Computed values

Compound & Symmetry & Functional & Shear modulus [GPa] & Young's modulus [GPa] \\
\hline
Cu3Si & I4/mmm & r2SCAN & 66 & 176 \\
orthorhombic TiVGaGeC & Pnma & r2SCAN & 93 & 231 \\
tetragonal Sr5Si3F & I4/mcm & r2SCAN & 27 & 66 \\
Nb3Al2C & P4132 & r2SCAN & 123 & 307 \\
CoIr2 & P-3m1 & r2SCAN & 178 & 449 \\
cubic HfRe & Pm-3m & r2SCAN & 83 & 222 \\
hexagonal molybdenum digermanide (MoGe2) & P6_222 & r2SCAN & 117 & 288 \\
trigonal CuNi2GeTe8 & P-3m1 & r²SCAN+rVV10 & 17 & 47 \\
Ag2SnSe3 & Cc & r2SCAN & 8 & 22 \\
cubic FeCoSi2 & Fm-3m & r2SCAN & 89 & 237 \\
orthorhombic HfMoB4 & Immm & r2SCAN & 221 & 525 \\
triclinic Ni13FeO14 & P-1 & r²SCAN+U & 102 & 264 \\
orthorhombic Cu3Pt3Ru4Ir2O24 & Immm & r2SCAN & 89 & 238 \\
monoclinic Co3Ir2Ga4Al & C2/m & r2SCAN & 91 & 238 \\
triclinic NbMo6S8 & P-1 & r2SCAN & 35 & 90 \\
tetragonal U2GeSi5 & I4/mmm & PBEsol & 102 & 247 \\
monoclinic Ga2Si2O7 & C2/c & r2SCAN & 72 & 182 \\
tetragonal AlZr2SiSe2 & P-4m2 & r2SCAN & 76 & 185 \\
tetragonal Ta2Co2AlSb & I-42d & r2SCAN & 106 & 261 \\
hexagonal Ta4PtZn2 & P6_222 & r2SCAN & 103 & 266 \\
rhombohedral Zr3PS4 & R-3m & PBEsol & 23 & 57 \\
Ba2Pt & P-3m1 & r2SCAN & 6 & 16 \\
monoclinic Ca3Nb4O12Cl2 & C2/c & r2SCAN & 41 & 103 \\
monoclinic WMoC & P2_1/c & r2SCAN & 167 & 428 \\
orthorhombic WOs2Ir & Cmcm & r2SCAN & 243 & 603 \\
FrGeCl3 & Pm-3m & r²SCAN+rVV10 & 19 & 47 \\
cubic LiTi4S8 & F-43m & PBEsol & 24 & 63 \\
rhombohedral Mn3In2Cl8 & R-3m & r²SCAN+rVV10 & 8 & 21 \\
orthorhombic RaNi2P4 & Immm & r2SCAN & 60 & 151 \\
monoclinic KPb2BiSe4 & C2/m & r²SCAN+rVV10 & 22 & 55 \\
rhombohedral Th3As4 & R-3m & r²SCAN+rVV10 & 24 & 64 \\
CrTi23O48 & P1 & r²SCAN+U & 67 & 180 \\